Calculated properties

a-GeSiS (atomic ratio Ge:Si:S = 32:33:35) was studied in r²SCAN+rVV10 (remark: a learned potential made the glass; its conductivities tend to be high), where its Cahill-Pohl lower limit to the thermal conductivity at 300 K equals 0.62 W/mK, its Cahill-Pohl lower limit to the thermal conductivity at high T equals 0.66 W/mK, its longitudinal acoustic velocity equals 4.48 km s⁻¹ and its transverse sound speed cT equals 2.63 km s⁻¹. a-Ge–Nb–Si–O (13.9 at.% Ge, 10.1 at.% Nb, 7.6 at.% Si and 68.4 at.% O) was studied in r²SCAN+rVV10 (remark: a learned potential made the glass; the cells have voids), where its Cahill-Pohl lower limit to the thermal conductivity at 300 K equals 0.75 W/mK, its Cahill-Pohl lower limit to the thermal conductivity at high T equals 0.81 W/mK, its longitudinal acoustic velocity equals 4.20 km s⁻¹ and its transverse sound speed cT equals 2.46 km s⁻¹. a-Hf–Si–Zr–O–N (22.2 at.% Hf, 6.9 at.% Si, 5.5 at.% Zr, 57.5 at.% O and 7.8 at.% N) was studied in r²SCAN+rVV10 (remark: a learned potential made the glass), where its Cahill-Pohl lower limit to the thermal conductivity at 300 K equals 0.93 W/mK, its Cahill-Pohl lower limit to the thermal conductivity at high T equals 1.0 W/mK, its longitudinal acoustic velocity equals 4.84 km s⁻¹ and its transverse sound speed cT equals 2.57 km s⁻¹. a-In–Zn–W–O (20.7 at.% In, 9.8 at.% Zn, 7.2 at.% W and 62.3 at.% O) was studied in r²SCAN+rVV10 (remark: a learned potential made the glass), where its Cahill-Pohl lower limit to the thermal conductivity at 300 K equals 0.83 W/mK, its Cahill-Pohl lower limit to the thermal conductivity at high T equals 0.91 W/mK, its longitudinal acoustic velocity equals 4.56 km s⁻¹ and its transverse sound speed cT equals 2.26 km s⁻¹. Within r²SCAN+rVV10, a-Ta–Hf–Zr–O (16.5 at.% Ta, 7.6 at.% Hf, 6.4 at.% Zr and 69.4 at.% O) (remark: a learned potential made the glass) is found to have a Cahill-Pohl lower limit to the thermal conductivity at 300 K of 0.83 W/mK, a Cahill-Pohl lower limit to the thermal conductivity at high T of 0.90 W/mK, a longitudinal acoustic velocity of 4.40 km s⁻¹ and a transverse sound speed cT of 2.31 km s⁻¹. Within r²SCAN+rVV10, a-GeSbSe (atomic ratio Ge:Sb:Se = 31:37:32) (remark: a learned potential made the glass; its conductivities tend to be high) is found to have a Cahill-Pohl lower limit to the thermal conductivity at 300 K of 0.34 W/mK, a Cahill-Pohl lower limit to the thermal conductivity at high T of 0.35 W/mK, a longitudinal acoustic velocity of 2.78 km s⁻¹ and a transverse sound speed cT of 1.54 km s⁻¹. a-BC3 (mass density 3.028 g cm⁻³) was studied in r²SCAN+rVV10 (remark: a learned potential made the glass; the glass is under strong stress), where its Cahill-Pohl lower limit to the thermal conductivity at 300 K equals 1.9 W/mK, its Cahill-Pohl lower limit to the thermal conductivity at high T equals 5.2 W/mK, its longitudinal acoustic velocity equals 14.8 km s⁻¹ and its transverse sound speed cT equals 8.72 km s⁻¹. amorphous Zn65Ga20Ge15 oxide was studied in r²SCAN+rVV10 (remark: a learned potential made the glass), where its Cahill-Pohl lower limit to the thermal conductivity at 300 K equals 0.96 W/mK, its Cahill-Pohl lower limit to the thermal conductivity at high T equals 1.1 W/mK, its longitudinal acoustic velocity equals 5.19 km s⁻¹ and its transverse sound speed cT equals 2.53 km s⁻¹. Within r²SCAN+rVV10, a-Si–Zr–O (29 at.% Si, 4.3 at.% Zr and 66.7 at.% O) (remark: a learned potential made the glass; the cells have voids) is found to have a Cahill-Pohl lower limit to the thermal conductivity at 300 K of 0.93 W/mK, a Cahill-Pohl lower limit to the thermal conductivity at high T of 1.0 W/mK, a longitudinal acoustic velocity of 5.12 km s⁻¹ and a transverse sound speed cT of 3.12 km s⁻¹. a-GeSbTe (atomic ratio Ge:Sb:Te = 35:32:33) was studied in r²SCAN+rVV10 (remark: a learned potential made the glass; its conductivities tend to be high), where its Cahill-Pohl lower limit to the thermal conductivity at 300 K equals 0.31 W/mK, its Cahill-Pohl lower limit to the thermal conductivity at high T equals 0.32 W/mK, its longitudinal acoustic velocity equals 2.64 km s⁻¹ and its transverse sound speed cT equals 1.47 km s⁻¹. Within r²SCAN+rVV10, a-Sn–Al–In–O (17.9 at.% Sn, 14.6 at.% Al, 4 at.% In and 63.6 at.% O) (remark: a learned potential made the glass) is found to have a Cahill-Pohl lower limit to the thermal conductivity at 300 K of 1.1 W/mK, a Cahill-Pohl lower limit to the thermal conductivity at high T of 1.3 W/mK, a longitudinal acoustic velocity of 6.02 km s⁻¹ and a transverse sound speed cT of 3.15 km s⁻¹. a-Zn–Ge–W–O (20.6 at.% Zn, 11.5 at.% Ge, 6.1 at.% W and 61.8 at.% O) was studied in r²SCAN+rVV10 (remark: a learned potential made the glass), where its Cahill-Pohl lower limit to the thermal conductivity at 300 K equals 0.80 W/mK, its Cahill-Pohl lower limit to the thermal conductivity at high T equals 0.87 W/mK, its longitudinal acoustic velocity equals 4.22 km s⁻¹ and its transverse sound speed cT equals 2.22 km s⁻¹. a-Hf–Lu–Ta–La–O (22.9 at.% Hf, 6.2 at.% Lu, 3.1 at.% Ta, 2.1 at.% La and 65.8 at.% O) was studied in r²SCAN+rVV10 (remark: a learned potential made the glass), where its Cahill-Pohl lower limit to the thermal conductivity at 300 K equals 0.86 W/mK, its Cahill-Pohl lower limit to the thermal conductivity at high T equals 0.94 W/mK, its longitudinal acoustic velocity equals 4.54 km s⁻¹ and its transverse sound speed cT equals 2.37 km s⁻¹. a-Ta–Hf–O (22 at.% Ta, 7.7 at.% Hf and 70.3 at.% O) was studied in r²SCAN+rVV10 (remark: a learned potential made the glass), where its Cahill-Pohl lower limit to the thermal conductivity at 300 K equals 0.79 W/mK, its Cahill-Pohl lower limit to the thermal conductivity at high T equals 0.85 W/mK, its longitudinal acoustic velocity equals 4.12 km s⁻¹ and its transverse sound speed cT equals 2.27 km s⁻¹. a-Zn–In–Ga–Si–O (31.7 at.% Zn, 9.2 at.% In, 2.8 at.% Ga, 2.3 at.% Si and 54.1 at.% O) was studied in r²SCAN+rVV10 (remark: a learned potential made the glass), where its Cahill-Pohl lower limit to the thermal conductivity at 300 K equals 0.92 W/mK, its Cahill-Pohl lower limit to the thermal conductivity at high T equals 1.0 W/mK, its longitudinal acoustic velocity equals 5.14 km s⁻¹ and its transverse sound speed cT equals 2.46 km s⁻¹. Within r²SCAN+rVV10, a-Ti–Al–Hf–O (17.1 at.% Ti, 14.3 at.% Al, 4.3 at.% Hf and 64.3 at.% O) (remark: a learned potential made the glass) is found to have a Cahill-Pohl lower limit to the thermal conductivity at 300 K of 1.2 W/mK, a Cahill-Pohl lower limit to the thermal conductivity at high T of 1.5 W/mK, a longitudinal acoustic velocity of 6.39 km s⁻¹ and a transverse sound speed cT of 3.44 km s⁻¹. a-GeTe6 was studied in r²SCAN+rVV10 (remark: a learned potential made the glass; its conductivities tend to be high), where its Cahill-Pohl lower limit to the thermal conductivity at 300 K equals 0.22 W/mK, its Cahill-Pohl lower limit to the thermal conductivity at high T equals 0.22 W/mK, its longitudinal acoustic velocity equals 2.10 km s⁻¹ and its transverse sound speed cT equals 1.13 km s⁻¹. amorphous Zn40Sn39Mg21 oxide was studied in r²SCAN+rVV10 (remark: a learned potential made the glass), where its Cahill-Pohl lower limit to the thermal conductivity at 300 K equals 1.0 W/mK, its Cahill-Pohl lower limit to the thermal conductivity at high T equals 1.2 W/mK, its longitudinal acoustic velocity equals 5.56 km s⁻¹ and its transverse sound speed cT equals 2.90 km s⁻¹. amorphous Al38Sn35In27 oxide was studied in r²SCAN+rVV10 (remark: a learned potential made the glass), where its Cahill-Pohl lower limit to the thermal conductivity at 300 K equals 1.1 W/mK, its Cahill-Pohl lower limit to the thermal conductivity at high T equals 1.2 W/mK, its longitudinal acoustic velocity equals 5.68 km s⁻¹ and its transverse sound speed cT equals 2.94 km s⁻¹. amorphous Al78Hf12Sr10 oxide was studied in r²SCAN+rVV10 (remark: a learned potential made the glass), where its Cahill-Pohl lower limit to the thermal conductivity at 300 K equals 1.2 W/mK, its Cahill-Pohl lower limit to the thermal conductivity at high T equals 1.4 W/mK, its longitudinal acoustic velocity equals 6.28 km s⁻¹ and its transverse sound speed cT equals 3.46 km s⁻¹. a-In–Si–Ge–O (24.7 at.% In, 8.2 at.% Si, 4.5 at.% Ge and 62.5 at.% O) was studied in r²SCAN+rVV10 (remark: a learned potential made the glass), where its Cahill-Pohl lower limit to the thermal conductivity at 300 K equals 0.89 W/mK, its Cahill-Pohl lower limit to the thermal conductivity at high T equals 0.99 W/mK, its longitudinal acoustic velocity equals 4.89 km s⁻¹ and its transverse sound speed cT equals 2.50 km s⁻¹. Within r²SCAN+rVV10, a-P2O5 (remark: a learned potential made the glass) is found to have a Cahill-Pohl lower limit to the thermal conductivity at 300 K of 0.83 W/mK, a Cahill-Pohl lower limit to the thermal conductivity at high T of 0.90 W/mK, a longitudinal acoustic velocity of 4.22 km s⁻¹ and a transverse sound speed cT of 2.50 km s⁻¹. Within r²SCAN+rVV10, amorphous In61Si20Mg19 oxide (remark: a learned potential made the glass) is found to have a Cahill-Pohl lower limit to the thermal conductivity at 300 K of 0.94 W/mK, a Cahill-Pohl lower limit to the thermal conductivity at high T of 1.1 W/mK, a longitudinal acoustic velocity of 5.13 km s⁻¹ and a transverse sound speed cT of 2.63 km s⁻¹. Within r²SCAN+rVV10, a-Al–Hf–O (24.3 at.% Al, 13.1 at.% Hf and 62.6 at.% O) (remark: a learned potential made the glass) is found to have a Cahill-Pohl lower limit to the thermal conductivity at 300 K of 1.1 W/mK, a Cahill-Pohl lower limit to the thermal conductivity at high T of 1.3 W/mK, a longitudinal acoustic velocity of 5.85 km s⁻¹ and a transverse sound speed cT of 3.10 km s⁻¹. Within r²SCAN+rVV10, a-Ti–Nb–Hf–O (19.2 at.% Ti, 8.3 at.% Nb, 4.5 at.% Hf and 68.1 at.% O) (remark: a learned potential made the glass) is found to have a Cahill-Pohl lower limit to the thermal conductivity at 300 K of 1.1 W/mK, a Cahill-Pohl lower limit to the thermal conductivity at high T of 1.2 W/mK, a longitudinal acoustic velocity of 5.54 km s⁻¹ and a transverse sound speed cT of 2.95 km s⁻¹. amorphous Ge40As17Se43 was studied in r²SCAN+rVV10 (remark: a learned potential made the glass; its conductivities tend to be high), where its Cahill-Pohl lower limit to the thermal conductivity at 300 K equals 0.36 W/mK, its Cahill-Pohl lower limit to the thermal conductivity at high T equals 0.37 W/mK, its longitudinal acoustic velocity equals 2.77 km s⁻¹ and its transverse sound speed cT equals 1.56 km s⁻¹. a-Ta–Ti–O (26.3 at.% Ta, 2.6 at.% Ti and 71.1 at.% O) was studied in r²SCAN+rVV10 (remark: a learned potential made the glass), where its Cahill-Pohl lower limit to the thermal conductivity at 300 K equals 0.77 W/mK, its Cahill-Pohl lower limit to the thermal conductivity at high T equals 0.83 W/mK, its longitudinal acoustic velocity equals 4.04 km s⁻¹ and its transverse sound speed cT equals 2.25 km s⁻¹. Within r²SCAN+rVV10, amorphous Zn43In30Ga27 oxide (remark: a learned potential made the glass) is found to have a Cahill-Pohl lower limit to the thermal conductivity at 300 K of 0.97 W/mK, a Cahill-Pohl lower limit to the thermal conductivity at high T of 1.1 W/mK, a longitudinal acoustic velocity of 5.22 km s⁻¹ and a transverse sound speed cT of 2.61 km s⁻¹. Within r²SCAN+rVV10, a-Si–Zn–Al–O (25.6 at.% Si, 8.8 at.% Zn, 2.2 at.% Al and 63.4 at.% O) (remark: a learned potential made the glass) is found to have a Cahill-Pohl lower limit to the thermal conductivity at 300 K of 0.92 W/mK, a Cahill-Pohl lower limit to the thermal conductivity at high T of 1.0 W/mK, a longitudinal acoustic velocity of 5.04 km s⁻¹ and a transverse sound speed cT of 2.92 km s⁻¹. a-Hf–La–Si–Al–O (20.3 at.% Hf, 8 at.% La, 4.9 at.% Si, 1.7 at.% Al and 65 at.% O) was studied in r²SCAN+rVV10 (remark: a learned potential made the glass), where its Cahill-Pohl lower limit to the thermal conductivity at 300 K equals 0.83 W/mK, its Cahill-Pohl lower limit to the thermal conductivity at high T equals 0.91 W/mK, its longitudinal acoustic velocity equals 4.52 km s⁻¹ and its transverse sound speed cT equals 2.34 km s⁻¹. Within r²SCAN+rVV10, a-Nb–Ta–Hf–O (13.3 at.% Nb, 9.7 at.% Ta, 6.5 at.% Hf and 70.5 at.% O) (remark: a learned potential made the glass) is found to have a Cahill-Pohl lower limit to the thermal conductivity at 300 K of 0.77 W/mK, a Cahill-Pohl lower limit to the thermal conductivity at high T of 0.83 W/mK, a longitudinal acoustic velocity of 4.17 km s⁻¹ and a transverse sound speed cT of 2.31 km s⁻¹. Within r²SCAN+rVV10, a-In–Si–W–O (17.7 at.% In, 9.5 at.% Si, 6.8 at.% W and 66 at.% O) (remark: a learned potential made the glass) is found to have a Cahill-Pohl lower limit to the thermal conductivity at 300 K of 0.77 W/mK, a Cahill-Pohl lower limit to the thermal conductivity at high T of 0.83 W/mK, a longitudinal acoustic velocity of 4.14 km s⁻¹ and a transverse sound speed cT of 2.21 km s⁻¹.